| Crystal | Symmetry | Theory | Mean ε2 over 800–2500 nm (interband only, no Drude term) |
|---|---|---|---|
| Zr<sub>3</sub>PdPt<sub>2</sub>Zn<sub>2</sub>In | Amm2 | r²SCAN | 29 |
| EuZrAs<sub>2</sub> | R-3m | r²SCAN | 19 |